Calculated properties

According to r2SCAN, interstitial N in CaCu2Ga3 in P6/mmm has a N–host binding energy for a single guest atom of -0.93 eV, a ΔV on adding one N atom of 9.3 Å3 and a net spin moment change of the simulation cell after inserting one nitrogen atom of 0.00 Bohr magnetons.